Relaxed structures from a DFT study of P on Sb's site at the Ga core of the 30° Shockley partial in GaSb (F-43m)

They can include metastable forms and reference structures, such as a clean host or a free molecule. Learned potentials proposed many of the starting structures, and made any amorphous part.

The defect in the dipole's cell (Ga288PSb287, charge -2), relaxed in r2SCAN:
576
Lattice="23.1983 -21.2788 1.0439 21.9976 21.2788 -0.9209 0 0 17.3492" pbc="T T T"
Sb 13.518 10.182 -0.393
Ga 31.077 11.064 -0.309
Sb 18.606 6.637 -0.189
Sb 26.133 6.623 -0.16
Ga 21.115 7.512 -0.155
Ga 28.627 7.503 -0.216
Sb 21.088 10.167 -0.171
Sb 28.594 10.154 -0.222
Ga 23.593 11.047 -0.165
Ga 16.041 11.058 -0.245
Sb 16.072 13.724 -0.221
Ga 26.093 14.587 -0.161
Sb 23.72 3.083 -0.07
Ga 18.678 3.982 -0.109
Ga 26.212 3.97 -0.102
Sb 23.594 13.703 -0.13
Ga 18.593 14.6 -0.142
Sb 26.12 17.242 -0.081
Sb 18.657 17.258 -0.054
Ga 21.178 18.154 -0.024
Sb 21.346 -0.452 0.08
Ga 16.463 0.449 0.076
Ga 23.834 0.43 0.054
Sb 19.007 -3.99 0.236
Sb 14.02 -0.485 0.175
Ga 14.04 -3.144 0.324
Ga 29.072 -3.096 0.255
Sb 34.225 -3.871 0.416
Ga 11.611 -6.823 0.51
Ga 34.211 -6.557 0.529
Sb 11.628 -4.211 0.52
Sb 9.081 -7.585 0.644
Ga 6.608 -3.133 0.778
Ga 36.748 -3.001 0.934
Sb 6.645 -0.458 0.935
Ga 4.207 0.476 1.04
Sb 44.589 -0.459 1.174
Ga 42.115 0.448 1.238
Sb 4.549 3.117 1.28
Ga 7.107 3.982 1.35
Sb 36.908 -0.334 1.387
Sb 7.175 6.644 1.462
Ga 37.104 3.998 1.664
Sb 37.314 6.651 1.663
Ga 9.714 7.501 1.684
Ga 12.256 11.102 1.749
Sb 12.365 3.04 1.842
Ga 32.366 7.571 1.796
Sb 32.342 10.206 1.832
P 34.831 3.251 1.864
Sb 14.81 6.633 1.868
Sb 29.894 6.633 1.937
Sb 17.312 10.178 1.937
Sb 10.364 -0.671 2.02
Ga 14.866 3.972 1.973
Ga 29.951 3.976 2.005
Sb 22.376 6.625 2.022
Ga 17.326 7.518 1.965
Ga 24.876 7.504 2.011
Sb 24.844 10.158 1.999
Ga 27.342 11.037 1.955
Ga 19.826 11.055 1.996
Sb 19.841 13.713 2.03
Sb 27.333 13.687 1.988
Sb 32.573 -0.374 2.103
Sb 19.952 3.091 2.082
Sb 27.47 3.087 2.069
Ga 22.453 3.971 2.088
Ga 22.35 14.597 2.051
Sb 22.4 17.254 2.138
Ga 24.906 18.15 2.116
Sb 25.135 -0.458 2.211
Ga 27.625 0.433 2.16
Ga 22.747 -17.266 2.334
Sb 17.616 -0.45 2.304
Ga 12.738 0.44 2.292
Ga 20.103 0.443 2.252
Sb 20.243 -18.167 2.375
Sb 22.827 -14.61 2.419
Ga 25.34 -13.724 2.426
Ga 22.828 -6.648 2.436
Sb 22.773 -3.993 2.371
Ga 17.757 -3.102 2.406
Ga 25.276 -3.111 2.37
Ga 17.817 -13.742 2.494
Sb 17.835 -11.085 2.522
Sb 25.371 -11.065 2.46
Ga 20.336 -10.192 2.469
Ga 27.889 -10.181 2.506
Sb 20.325 -7.535 2.457
Sb 27.89 -7.518 2.482
Ga 15.316 -6.661 2.547
Sb 15.276 -4.01 2.499
Sb 30.379 -3.949 2.465
Ga 32.894 -3.006 2.518
Ga 30.408 -6.616 2.563
Ga 10.337 -3.259 2.628
Ga 34.817 0.932 2.589
Sb 32.942 -11.096 2.671
Ga 12.849 -10.217 2.666
Sb 12.836 -7.576 2.702
Sb 35.48 -7.496 2.73
Ga 7.828 -6.717 2.832
Sb 7.843 -4.075 2.893
Ga 38.008 -6.637 2.975
Ga 8.1 0.455 2.995
Sb 38.06 -3.972 3.063
Ga 40.609 -3.122 3.167
Sb 3.042 -0.461 3.215
Ga 0.568 0.453 3.279
Sb 40.878 -0.467 3.388
Ga 38.409 0.393 3.489
Sb 8.419 3.071 3.504
Sb 38.474 3.083 3.722
Ga 33.719 4.12 3.841
Ga 36.108 7.568 3.844
Ga 10.99 3.88 3.938
Sb 10.991 6.573 3.884
Sb 33.606 6.739 3.948
Sb 13.518 10.182 3.946
Ga 13.51 7.502 4.011
Ga 31.095 11.052 4.028
Sb 31.262 3.096 4.123
Ga 28.638 7.517 4.109
Sb 28.6 10.167 4.113
Ga 16.037 11.069 4.092
Sb 16.058 13.738 4.117
Sb 16.157 3.09 4.185
Ga 18.67 3.973 4.233
Ga 26.214 3.97 4.235
Sb 18.599 6.63 4.151
Sb 26.145 6.624 4.174
Ga 21.109 7.509 4.184
Sb 21.088 10.167 4.166
Ga 23.594 11.049 4.172
Sb 23.605 13.707 4.206
Ga 18.582 14.602 4.202
Ga 26.109 14.593 4.176
Ga 31.285 0.419 4.275
Sb 23.724 3.086 4.266
Sb 18.636 17.259 4.297
Sb 26.157 17.252 4.253
Ga 21.153 18.154 4.32
Sb 21.401 -0.451 4.404
Sb 28.817 -0.452 4.377
Ga 16.296 0.446 4.444
Ga 23.887 0.435 4.376
Sb 23.978 -18.163 4.493
Ga 18.967 -17.271 4.542
Ga 26.502 -17.266 4.503
Ga 21.514 -3.103 4.532
Sb 19.07 -14.616 4.641
Sb 26.588 -14.609 4.597
Ga 21.573 -13.726 4.596
Sb 21.595 -11.069 4.632
Ga 24.103 -10.185 4.625
Sb 24.092 -7.529 4.612
Ga 19.078 -6.645 4.629
Ga 26.605 -6.65 4.636
Sb 19.023 -3.993 4.57
Sb 26.552 -3.994 4.559
Ga 29.059 -3.096 4.597
Sb 13.799 -0.481 4.567
Ga 29.115 -13.729 4.664
Sb 29.156 -11.063 4.686
Ga 16.604 -10.183 4.702
Sb 16.585 -7.535 4.698
Ga 14.014 -3.125 4.666
Sb 14.118 -11.082 4.8
Ga 31.683 -10.176 4.814
Sb 31.702 -7.497 4.754
Sb 34.254 -3.875 4.753
Ga 11.548 -6.649 4.858
Ga 34.221 -6.56 4.86
Sb 11.525 -3.981 4.874
Sb 9.075 -7.579 4.985
Ga 6.668 -3.145 5.109
Ga 34.91 0.763 5.118
Ga 36.813 -3.078 5.248
Sb 6.91 -0.481 5.212
Ga 4.41 0.45 5.332
Sb 44.496 -0.456 5.545
Ga 42.016 0.45 5.625
Sb 4.576 3.107 5.607
Sb 37.161 -0.455 5.666
Ga 7.12 3.974 5.671
Sb 7.186 6.64 5.787
Ga 37.348 4.072 5.933
Sb 34.875 3.239 6.048
Sb 37.362 6.708 5.991
Ga 9.72 7.5 6.015
Ga 12.254 11.102 6.087
Sb 12.325 3.023 6.196
Sb 14.798 6.62 6.211
Ga 32.369 7.54 6.163
Sb 32.349 10.184 6.178
Ga 14.845 3.952 6.321
Ga 29.982 3.987 6.283
Sb 29.887 6.638 6.271
Ga 17.317 7.511 6.303
Ga 24.88 7.502 6.342
Sb 17.309 10.174 6.269
Sb 24.843 10.155 6.335
Ga 19.825 11.05 6.332
Ga 27.341 11.03 6.295
Sb 27.328 13.679 6.333
Sb 32.766 -0.357 6.367
Sb 19.958 3.092 6.417
Sb 27.491 3.09 6.396
Ga 22.456 3.971 6.425
Sb 22.38 6.625 6.356
Sb 19.845 13.708 6.362
Ga 22.355 14.596 6.382
Ga 24.916 18.156 6.439
Ga 20.128 0.442 6.548
Ga 27.59 0.436 6.541
Sb 22.41 17.254 6.463
Sb 17.648 -0.455 6.575
Sb 25.11 -0.455 6.576
Sb 20.202 -18.163 6.701
Ga 22.718 -17.267 6.667
Sb 22.775 -3.988 6.713
Ga 17.759 -3.107 6.73
Ga 25.277 -3.107 6.71
Sb 22.816 -14.611 6.757
Ga 17.852 -13.698 6.827
Ga 25.329 -13.72 6.765
Sb 25.367 -11.062 6.796
Ga 20.354 -10.172 6.809
Ga 27.887 -10.18 6.845
Sb 20.331 -7.521 6.801
Sb 27.893 -7.516 6.817
Ga 22.833 -6.641 6.777
Sb 15.28 -4.016 6.818
Sb 30.388 -3.948 6.793
Ga 32.902 -2.995 6.835
Ga 12.576 0.428 6.79
Sb 17.856 -11.051 6.862
Ga 15.323 -6.666 6.872
Ga 30.413 -6.615 6.896
Sb 32.943 -11.099 7.007
Ga 12.849 -10.223 6.968
Sb 12.839 -7.584 6.967
Sb 35.474 -7.497 7.073
Ga 7.821 -6.728 7.178
Ga 10.306 -3.254 7.152
Ga 38.001 -6.644 7.331
Sb 7.818 -4.089 7.267
Sb 38.045 -3.981 7.44
Ga 40.585 -3.113 7.521
Sb 3.096 -0.453 7.473
Ga 7.93 0.476 7.501
Ga 0.618 0.455 7.554
Sb 10.29 -0.665 7.768
Sb 40.748 -0.449 7.786
Ga 38.258 0.487 7.928
Sb 8.379 3.087 7.859
Sb 38.499 3.143 8.097
Sb 10.981 6.577 8.226
Ga 36.113 7.571 8.185
Ga 10.967 3.888 8.287
Ga 33.644 4.026 8.298
Sb 33.629 6.675 8.31
Ga 13.503 7.503 8.349
Sb 13.517 10.182 8.282
Ga 31.085 11.047 8.36
Ga 16.041 11.057 8.429
Ga 31.427 0.482 8.527
Sb 16.178 3.087 8.519
Sb 31.186 3.124 8.479
Sb 18.607 6.638 8.486
Sb 26.137 6.621 8.512
Ga 21.116 7.512 8.52
Ga 28.631 7.5 8.453
Sb 21.088 10.168 8.504
Sb 28.598 10.151 8.45
Ga 23.594 11.046 8.511
Sb 16.071 13.722 8.453
Sb 23.594 13.702 8.546
Ga 18.592 14.599 8.533
Ga 26.094 14.586 8.515
Sb 23.73 3.084 8.601
Ga 18.68 3.983 8.568
Ga 26.226 3.969 8.563
Sb 26.119 17.241 8.594
Sb 18.657 17.257 8.621
Sb 28.931 -0.443 8.676
Ga 23.84 0.432 8.727
Ga 21.177 18.154 8.65
Sb 23.98 -18.162 8.814
Ga 26.505 -17.268 8.825
Sb 21.35 -0.45 8.754
Ga 16.462 0.449 8.751
Ga 19.004 -17.267 8.911
Sb 26.591 -14.611 8.924
Ga 21.574 -13.723 8.938
Sb 24.101 -7.525 8.949
Sb 19.009 -3.987 8.91
Sb 26.563 -3.985 8.894
Ga 21.503 -3.101 8.87
Ga 29.074 -3.094 8.927
Sb 14.019 -0.486 8.85
Sb 19.072 -14.609 8.982
Ga 29.12 -13.739 8.995
Sb 21.602 -11.066 8.971
Sb 29.156 -11.071 9.021
Ga 16.595 -10.182 9.043
Ga 24.109 -10.182 8.965
Sb 16.57 -7.532 9.04
Ga 19.065 -6.64 8.969
Ga 26.613 -6.643 8.971
Ga 14.04 -3.145 8.999
Sb 14.098 -11.061 9.138
Ga 31.681 -10.179 9.15
Sb 31.695 -7.5 9.093
Sb 34.231 -3.871 9.092
Ga 11.611 -6.825 9.185
Ga 34.212 -6.557 9.201
Sb 11.628 -4.213 9.195
Sb 9.085 -7.597 9.317
Ga 6.608 -3.136 9.455
Ga 36.771 -3.034 9.607
Sb 6.643 -0.46 9.611
Ga 4.205 0.475 9.714
Sb 44.583 -0.458 9.847
Ga 42.106 0.447 9.91
Sb 4.541 3.116 9.953
Ga 7.1 3.981 10.023
Sb 36.929 -0.386 10.077
Sb 7.172 6.643 10.136
Ga 37.31 4.059 10.309
Sb 37.352 6.697 10.338
Ga 9.712 7.5 10.358
Ga 12.254 11.1 10.424
Sb 12.364 3.039 10.516
Sb 34.826 3.23 10.518
Sb 14.81 6.633 10.543
Ga 32.364 7.56 10.485
Sb 32.346 10.197 10.511
Ga 14.865 3.972 10.649
Sb 29.892 6.633 10.614
Ga 17.326 7.518 10.64
Sb 17.311 10.179 10.613
Ga 27.346 11.032 10.631
Sb 10.363 -0.673 10.696
Sb 27.476 3.087 10.742
Ga 29.959 3.979 10.68
Sb 22.38 6.624 10.697
Ga 24.882 7.501 10.685
Sb 24.847 10.155 10.674
Ga 19.825 11.055 10.671
Sb 19.84 13.713 10.705
Sb 27.335 13.683 10.663
Ga 22.349 14.597 10.725
Sb 32.527 -0.433 10.788
Ga 27.635 0.434 10.832
Sb 19.961 3.093 10.757
Ga 22.466 3.97 10.764
Sb 22.399 17.254 10.813
Ga 24.905 18.15 10.791
Sb 25.142 -0.455 10.883
Ga 20.105 0.444 10.926
Ga 22.748 -17.268 11.009
Sb 22.776 -3.987 11.044
Ga 25.279 -3.107 11.044
Sb 17.618 -0.449 10.978
Ga 12.737 0.439 10.967
Sb 20.246 -18.167 11.051
Sb 22.824 -14.613 11.094
Ga 25.337 -13.728 11.101
Sb 25.367 -11.07 11.134
Ga 20.351 -10.175 11.143
Sb 20.332 -7.523 11.132
Ga 22.835 -6.641 11.11
Sb 30.358 -3.978 11.139
Ga 17.758 -3.101 11.081
Ga 17.845 -13.706 11.169
Sb 17.853 -11.058 11.197
Ga 27.884 -10.191 11.18
Sb 27.88 -7.53 11.156
Ga 15.317 -6.661 11.223
Ga 30.396 -6.638 11.238
Sb 15.277 -4.009 11.174
Ga 32.868 -3.051 11.193
Sb 32.941 -11.098 11.345
Ga 12.852 -10.22 11.343
Ga 10.338 -3.26 11.303
Ga 34.808 0.714 11.342
Sb 12.837 -7.579 11.378
Sb 35.478 -7.498 11.405
Ga 7.832 -6.728 11.507
Sb 7.845 -4.083 11.567
Ga 38.009 -6.65 11.655
Sb 38.066 -3.99 11.746
Ga 8.099 0.455 11.669
Ga 40.611 -3.125 11.845
Sb 3.04 -0.461 11.888
Ga 0.566 0.454 11.951
Sb 40.884 -0.47 12.068
Ga 38.418 0.396 12.173
Sb 8.416 3.071 12.177
Sb 38.525 3.085 12.419
Ga 36.112 7.559 12.53
Ga 10.988 3.88 12.611
Sb 10.99 6.572 12.558
Sb 13.517 10.182 12.621
Ga 33.631 4.158 12.715
Sb 33.595 6.767 12.667
Ga 13.509 7.502 12.685
Ga 31.102 11.039 12.713
Sb 31.215 3.085 12.834
Sb 18.6 6.63 12.825
Ga 28.641 7.513 12.792
Sb 21.089 10.166 12.84
Sb 28.603 10.163 12.791
Ga 23.595 11.048 12.845
Ga 16.037 11.067 12.77
Sb 16.058 13.736 12.8
Ga 26.109 14.592 12.849
Sb 16.159 3.09 12.858
Sb 23.738 3.087 12.945
Ga 18.673 3.972 12.906
Ga 26.233 3.968 12.92
Sb 26.148 6.622 12.852
Ga 21.111 7.508 12.858
Sb 23.605 13.706 12.879
Ga 18.582 14.6 12.878
Sb 26.157 17.251 12.926
Ga 23.89 0.436 13.049
Ga 31.279 0.404 12.97
Sb 18.636 17.258 12.975
Ga 21.154 18.154 12.997
Sb 21.404 -0.45 13.078
Sb 28.81 -0.458 13.056
Ga 16.297 0.446 13.119
Sb 23.971 -18.163 13.174
Ga 19.005 -17.272 13.243
Ga 26.497 -17.268 13.18
Sb 19.024 -3.992 13.245
Sb 26.547 -3.998 13.234
Ga 21.516 -3.102 13.207
Sb 13.8 -0.482 13.242
Sb 19.076 -14.615 13.318
Sb 26.585 -14.611 13.272
Ga 21.576 -13.725 13.273
Ga 29.113 -13.731 13.34
Sb 21.597 -11.068 13.307
Ga 24.104 -10.186 13.301
Sb 24.091 -7.53 13.287
Ga 26.602 -6.653 13.311
Ga 19.079 -6.643 13.304
Ga 14.014 -3.126 13.341
Ga 29.052 -3.103 13.272
Sb 29.155 -11.066 13.362
Ga 16.605 -10.181 13.379
Sb 16.586 -7.534 13.374
Sb 31.699 -7.502 13.43
Sb 34.25 -3.878 13.429
Sb 14.12 -11.088 13.477
Ga 31.682 -10.179 13.489
Ga 11.549 -6.652 13.533
Ga 34.22 -6.562 13.536
Sb 11.525 -3.984 13.548
Sb 9.078 -7.589 13.663
Ga 6.668 -3.146 13.78
Ga 36.815 -3.082 13.922
Sb 6.91 -0.481 13.885
Ga 34.905 0.713 13.858
Ga 4.409 0.45 14.005
Sb 44.502 -0.456 14.221
Ga 42.025 0.452 14.301
Sb 4.577 3.107 14.282
Ga 7.121 3.974 14.345
Sb 37.185 -0.464 14.359
Sb 7.186 6.641 14.462
Ga 37.331 4.052 14.61
Sb 37.357 6.692 14.676
Ga 9.721 7.5 14.69
Sb 34.87 3.188 14.834
Ga 12.255 11.103 14.762
Sb 12.326 3.022 14.868
Sb 14.798 6.62 14.885
Ga 32.369 7.538 14.884
Sb 17.31 10.172 14.945
Sb 32.349 10.183 14.879
Ga 14.845 3.952 14.993
Ga 29.99 3.984 15.005
Sb 22.38 6.624 15.031
Sb 29.887 6.635 14.958
Ga 17.318 7.509 14.977
Ga 24.88 7.502 15.018
Sb 24.843 10.155 15.01
Ga 19.826 11.049 15.006
Ga 27.34 11.031 14.97
Sb 19.846 13.708 15.037
Sb 27.327 13.68 15.007
Sb 32.745 -0.379 15.071
Sb 19.959 3.091 15.091
Sb 27.497 3.089 15.099
Ga 22.457 3.97 15.099
Ga 22.356 14.596 15.056
Sb 22.411 17.253 15.138
Ga 24.917 18.156 15.113
Sb 17.649 -0.456 15.249
Ga 20.129 0.441 15.222
Ga 27.582 0.434 15.219
Sb 25.105 -0.458 15.252
Sb 20.207 -18.163 15.411
Ga 22.722 -17.268 15.359
Sb 22.815 -14.612 15.435
Ga 25.329 -13.722 15.442
Sb 22.773 -3.99 15.389
Ga 17.759 -3.108 15.405
Ga 25.275 -3.109 15.387
Ga 17.845 -13.706 15.501
Sb 17.853 -11.058 15.538
Sb 25.366 -11.064 15.472
Ga 20.35 -10.176 15.484
Ga 27.885 -10.183 15.52
Sb 20.329 -7.524 15.476
Sb 27.888 -7.521 15.493
Ga 15.322 -6.668 15.548
Ga 22.831 -6.643 15.453
Sb 15.28 -4.017 15.494
Sb 30.377 -3.959 15.468
Ga 32.888 -3.012 15.512
Ga 12.577 0.428 15.464
Ga 12.849 -10.226 15.645
Sb 12.84 -7.587 15.643
Ga 30.408 -6.623 15.57
Sb 32.943 -11.098 15.683
Sb 35.473 -7.495 15.749
Ga 10.306 -3.254 15.826
Ga 7.82 -6.727 15.85
Sb 7.818 -4.088 15.939
Ga 37.999 -6.637 16.012
Sb 38.038 -3.97 16.124
Sb 3.099 -0.453 16.148
Ga 40.582 -3.112 16.197
Ga 0.623 0.455 16.23
Ga 7.93 0.476 16.174
Sb 10.29 -0.665 16.44
Sb 40.765 -0.448 16.463
Sb 8.382 3.087 16.533
Ga 38.283 0.491 16.606
Sb 38.438 3.146 16.81
Sb 10.982 6.577 16.9
Ga 36.101 7.566 16.864
Ga 10.97 3.888 16.96
Sb 33.642 6.615 17.014
Ga 13.504 7.503 17.023
Ga 31.403 0.474 17.217
Sb 16.177 3.086 17.192
Sb 31.233 3.117 17.194
Ga 33.743 3.939 17.186
Sb 28.915 -0.448 17.355
Sb 23.99 -18.163 17.498
Ga 26.513 -17.267 17.504
Ga 21.501 -3.104 17.546
Ga 18.96 -17.269 17.609
Sb 26.593 -14.61 17.6
Ga 21.569 -13.726 17.615
Sb 21.597 -11.07 17.646
Ga 24.106 -10.184 17.641
Sb 24.099 -7.527 17.624
Ga 19.063 -6.644 17.645
Ga 26.611 -6.645 17.648
Sb 26.561 -3.988 17.57
Sb 19.065 -14.614 17.659
Ga 29.122 -13.738 17.671
Sb 29.157 -11.07 17.697
Ga 16.592 -10.188 17.717
Sb 16.569 -7.537 17.716
Sb 14.095 -11.066 17.814
Ga 31.681 -10.177 17.826
Sb 31.695 -7.498 17.768
